First-principles data

Within DFT-HSE06, triclinic Mg2MnTeO6 [P1] (spins 120° spiral) is found to have a magnetization M of 0.00 μ_B/atom. triclinic C10H6Cl6N2O2 [P-1] was studied in DD-PBE0, where its theoretical band gap Eg equals 4.96 eV. Within rVV10, 2H-niobium(IV) selenide (-1% uniaxial strain along [11-20]) is found to have an electronic density of states near the Fermi level (within about 0.2 eV) of 1.000 states/eV per atom, an E(ε) − E(0) of 0.796 meV atom⁻¹ and an applied uniaxial stress (σ > 0 for tension) of -1.145 GPa. Within r²SCAN+rVV10, beta-stannous selenide (+1.5% biaxial strain in the (001) plane) (remark: doubtful: the gap is so narrow that the bands may be inverted) is found to have an electron effective mass of 0.20 m_e. tetragonal Pt2CuGa [P4/mmm] was studied in PET-OMat-S (machine-learned potential), where its volume equals 14.4 Å³/atom. rhombohedral Pb2SeBr2 [R-3m] was studied in rev-vdW-DF2, where its electron effective mass equals 0.26 m_e. trigonal Hg6S4SeTe [P3m1] (-2% uniaxial strain along [11-20]) was studied in DFT-r2SCAN, where its average strain perpendicular to the loading direction equals 0.734 %. Within DFT-r2SCAN, orthorhombic Mg3SSe2 [Immm] (remark: doubtful) is found to have an electron effective mass of 0.32 m_e. Fe3AlSn2 [P6/mmm] was studied in DFT-PBEsol (remark: doubtful), where its magnetocrystalline anisotropy K per atom (K > 0 for an easy axis) equals 0.118 meV atom⁻¹ and its E_MCA/V (easy axis positive) equals 1.161 MJ/m³. rhombohedral KBiSeTe [R3m] was studied in vdW-DF3-opt2, where its theoretical band gap Eg equals 1.16 eV. V3C [Pnma] was studied in DFT-PBEsol, where its heat of formation equals -0.39 eV per atom. tetragonal ZrNi2Cd5 [I4/mmm] (on the lattice of ZrNi2Al5) was studied in PBEsol+DMFT, where its max. long-lived d moment (PM state) equals 0.034 μ_B, its largest instantaneous d-electron local moment equals 0.833 μ_B and its m*/m_band equals 1.078. trigonal Ca2Al2Se3Te2 [P-3m1] was studied in PET-OMAD-S+D3(BJ) (machine-learned potential), where its volume equals 27.0 Å³/atom. Within SevenNet-l3i5+D3(BJ) (machine-learned potential), Ne [P63/mmc] is found to have a volume of 19.3 Å³/atom. Within WC, AlB2-type manganese diboride [P6/mmm] (remark: not the ground state) is found to have an electronic density of states near the Fermi level (within about 0.2 eV) of 0.405 states/eV per atom, an avg. Fermi velocity vF of 3.981 10⁵ m/s, a spin polarization around the Fermi energy of 6.46 % and a maximum site-projected spin moment of 1.997 μ_B. In the lab, it shows an ordered moment of 2.6 μB (for Mn, 77 K). BaFe4O7 [P63/m] (+0.75% uniaxial strain along [1-100]) was studied in DFT-PBEsol (remark: not the ground state), where its electronic density of states near the Fermi level (within about 0.4 eV) equals 0.706 states/eV per atom, its spin polarization around the Fermi energy equals -57.23 % and its maximum site-projected spin moment equals 3.385 μ_B. Within SG4, orthorhombic NiAl2Cu5 [Pmmm] is found to have a volume of 11.9 Å³/atom. hexagonal PtCo3Ge2 [P-6m2] was studied in LAK, where its electronic density of states near the Fermi level (within about 0.2 eV) equals 0.657 states/eV per atom, its spin polarization around the Fermi energy equals -58.78 % and its maximum site-projected spin moment equals 1.727 μ_B. Within rVV10, monoclinic SnMoS4 [P2/m] is found to have a lowest ω_opt(Γ) (< 0 if imaginary) of -82.48 cm⁻¹. Within DFT-r2SCAN, Ti4AuAsC2 [P-6m2] is found to have a theoretical band gap Eg of 0.00 eV. rutile vanadium(IV) oxide (+1.12% shear strain between [110] and [001]) was studied in PBEsol+SOC, where its electronic density of states near the Fermi level (within about 0.2 eV) equals 0.516 states/eV per atom, its maximum site-projected spin moment equals 1.029 μ_B and its largest orbital moment magnitude on any atom equals 0.024 μ_B. Within DFT-HSE06, tetragonal InPtAu6 [I4/mmm] is found to have an electronic density of states near the Fermi level (within about 0.2 eV) of 0.261 states/eV per atom. Within rVV10, monoclinic C4H4N8 [P2_1/c] (at 1.5 GPa) (remark: doubtful) is found to have a hole conductivity effective mass (directional harmonic mean) of 2.554 m_e. Within PET-OMat-S (machine-learned potential), tetragonal Ga2SnTe [I-42d] is found to have a bulk modulus B of 35 GPa.